Zn<sub>2</sub>SSe [P-4m2, No. 115] (ε_[100] = -1.5%, uniaxial) was studied in DFT-PBEsol, where its lattice parameter c equals 5.548 angstrom, its ρ equals 4.863 g/cm^3, its average nearest-neighbor distance equals 2.353 angstrom, its shortest center-to-vertex distance in the Zn coordination polyhedron equals 2.329 angstrom and its first-shell Zn bond distance (max.) equals 2.423 angstrom. InGa<sub>2</sub>Bi<sub>3</sub> [P3m1, No. 156] (under biaxial strain of +1.5% in the (10-10) plane) was studied in DFT-PBE, where its lattice parameter c equals 11.63 angstrom, its ρ equals 6.724 g/cm^3, its average nearest-neighbor distance equals 2.838 angstrom, its shortest center-to-vertex distance in the Bi coordination polyhedron equals 2.815 angstrom, its first-shell Bi bond distance (max.) equals 2.982 angstrom and its strain along the (10-10) plane normal equals -1.275 %.